Calculated properties

Calculations on a freestanding (100) thin film (t = 1.24 nm) of CoSi$_{2}$ in Fm-3m (9 atomic layers thick, Si-terminated top and bottom, top side covered with 7.1 ordered F adatoms per nm², current in the [011] direction at 300 K) with PBEsol on rescaled r²SCAN geometries (remark: not checked against measurements) yield a ballistic conductance per width (Fermi level shifted by -0.2 eV) of 12.8 G₀/nm, a ballistic conductance per width (Fermi level shifted by -0.1 eV) of 12.5 G₀/nm, a ballistic conductance per width (Fermi level shifted by +0.1 eV) of 12.4 G₀/nm and a ballistic conductance per width (Fermi level shifted by +0.2 eV) of 10.8 G₀/nm.

With PBEsol + non-self-consistent spin-orbit coupling on rescaled r²SCAN geometries, we obtain for a freestanding (0001) thin film (t = 3.02 nm) of MoP in P-6m2 (thickness 19 atomic layers, two Mo-terminated surfaces, T = 300 K, I ∥ [1-100]) (remark: not checked against measurements) a ballistic conductance per width of 24.1 G₀/nm, a ballistic conductance per cross-sectional area of 0.621 ×10¹⁵ S/m², a ratio to the bulk's ballistic conductance per area of 1.00 and a ratio to the bulk's conductivity (at the same constant relaxation time) of 0.691.

Calculations on a free-standing 1.07 nm thick (100) film of Cu in Fm-3m (6 atomic layers, with 7.8 O atoms/nm² adsorbed in an ordered layer on the top face, 300 K, current along [001]) with RPBE on rescaled r²SCAN geometries (remark: not checked against measurements) yield a ballistic conductance per width of 10.6 G₀/nm, a ballistic conductance per cross-sectional area of 0.746 ×10¹⁵ S/m², a ratio to the bulk's ballistic conductance per area of 0.710, a ratio to the bulk's conductivity (at the same constant relaxation time) of 0.579 and a ratio to the clean film's ballistic conductance (along the same crystal direction) of 0.759.

With PBEsol + non-self-consistent spin-orbit coupling on rescaled r²SCAN geometries, we obtain for a freestanding (100) thin film (t = 1.16 nm) of Ta in Im-3m (7 monolayers, 300 K, transport along [011]) (remark: not checked against measurements) a ballistic conductance per width (Fermi level shifted by -0.2 eV) of 17.7 G₀/nm, a ballistic conductance per width (Fermi level shifted by -0.1 eV) of 16.5 G₀/nm, a ballistic conductance per width (Fermi level shifted by +0.1 eV) of 13.3 G₀/nm and a ballistic conductance per width (Fermi level shifted by +0.2 eV) of 11.2 G₀/nm.

With PBEsol on rescaled r²SCAN geometries, we obtain for a freestanding (100) thin film (t = 1.29 nm) of NiAl in Pm-3m (9 atomic layers thick, Al-terminated top and bottom, top side covered with 6.1 ordered N adatoms per nm², current in the [011] direction at 300 K) (remark: not checked against measurements) a ballistic conductance per width (Fermi level shifted by -0.2 eV) of 14.4 G₀/nm, a ballistic conductance per width (Fermi level shifted by -0.1 eV) of 14.0 G₀/nm, a ballistic conductance per width (Fermi level shifted by +0.1 eV) of 14.5 G₀/nm and a ballistic conductance per width (Fermi level shifted by +0.2 eV) of 15.3 G₀/nm.

With r2SCAN, we obtain for a freestanding (111) thin film (t = 1.38 nm) of Al in Fm-3m (6 monolayers, 300 K, transport along [1-21]) (remark: not checked against measurements) a ballistic conductance per width (Fermi level shifted by -0.2 eV) of 24.0 G₀/nm, a ballistic conductance per width (Fermi level shifted by -0.1 eV) of 25.0 G₀/nm, a ballistic conductance per width (Fermi level shifted by +0.1 eV) of 24.0 G₀/nm and a ballistic conductance per width (Fermi level shifted by +0.2 eV) of 23.0 G₀/nm.

Calculations on a freestanding (110) thin film (t = 0.67 nm) of W in Im-3m (3 atomic layers thick, top surface covered by an ordered hydrogen overlayer at 7 atoms nm⁻², T = 300 K, current ∥ [1-1-1]) with RPBE on rescaled r²SCAN geometries (remark: not checked against measurements) yield a ballistic conductance per width of 9.85 G₀/nm, a ballistic conductance per cross-sectional area of 1.13 ×10¹⁵ S/m², a ratio to the bulk's ballistic conductance per area of 1.30, a ratio to the bulk's conductivity (at the same constant relaxation time) of 0.882 and a ratio to the clean film's ballistic conductance (along the same crystal direction) of 0.815.

With RPBE on rescaled r²SCAN geometries, we obtain for a freestanding (11-20) thin film (t = 0.65 nm) of Pd$_{2}$Si in P-62m ([0001] transport at 300 K, asymmetrically terminated film of 10 atomic planes, Pd outermost on top with the next Pd plane 0.44 Å below the cut) (remark: not checked against measurements) a ballistic conductance per width (Fermi level shifted by -0.2 eV) of 4.97 G₀/nm, a ballistic conductance per width (Fermi level shifted by -0.1 eV) of 5.47 G₀/nm, a ballistic conductance per width (Fermi level shifted by +0.1 eV) of 3.81 G₀/nm and a ballistic conductance per width (Fermi level shifted by +0.2 eV) of 3.53 G₀/nm.

With PBEsol + non-self-consistent spin-orbit coupling on rescaled r²SCAN geometries, we obtain for a freestanding (100) thin film (t = 0.52 nm) of TaAs in I4$_{1}$md (3 monolayers, 300 K, transport along [001]) (remark: not checked against measurements; very sensitive to the Fermi level) a ballistic conductance per width of 1.33 G₀/nm, a ballistic conductance per cross-sectional area of 0.201 ×10¹⁵ S/m², a ratio to the bulk's ballistic conductance per area of 10.3 and a ratio to the bulk's conductivity (at the same constant relaxation time) of 7.15.

Calculations on a freestanding (001) thin film (t = 0.7 nm) of Ni$_{2}$Si in Pnma ([100] transport at 300 K, 12 atomic layers, two Ni-terminated surfaces with an as-cut outer Ni–Si interlayer distance of 0.64 Å) with RPBE on rescaled r²SCAN geometries (remark: not checked against measurements) yield a ballistic conductance per width (Fermi level shifted by -0.2 eV) of 5.98 G₀/nm, a ballistic conductance per width (Fermi level shifted by -0.1 eV) of 6.55 G₀/nm, a ballistic conductance per width (Fermi level shifted by +0.1 eV) of 6.27 G₀/nm and a ballistic conductance per width (Fermi level shifted by +0.2 eV) of 6.81 G₀/nm.

With PBEsol on rescaled r²SCAN geometries, we obtain for a freestanding (0001) thin film (t = 0.72 nm) of TaN in P-6m2 (5 atomic layers thick, Ta-terminated top and bottom, top side covered with 6.7 ordered N adatoms per nm², current in the [1-100] direction at 300 K) (remark: not checked against measurements) a ballistic conductance per width (Fermi level shifted by -0.2 eV) of 7.75 G₀/nm, a ballistic conductance per width (Fermi level shifted by -0.1 eV) of 7.52 G₀/nm, a ballistic conductance per width (Fermi level shifted by +0.1 eV) of 6.35 G₀/nm and a ballistic conductance per width (Fermi level shifted by +0.2 eV) of 6.23 G₀/nm.

With r2SCAN, we obtain for a freestanding (110) thin film (t = 0.57 nm) of CuAl$_{2}$ in I4/mcm (ordered chlorine adsorption at 4.9 atoms/nm² on the upper face of a slab of 5 atomic planes, each side ending in Al initially 1.35 Å from the Al plane beneath, conduction along [001] at 300 K) (remark: not checked against measurements) a ballistic conductance per width of 4.37 G₀/nm, a ballistic conductance per cross-sectional area of 0.599 ×10¹⁵ S/m², a ratio to the bulk's ballistic conductance per area of 0.537, a ratio to the bulk's conductivity (at the same constant relaxation time) of 0.245 and a ratio to the clean film's ballistic conductance (along the same crystal direction) of 0.673.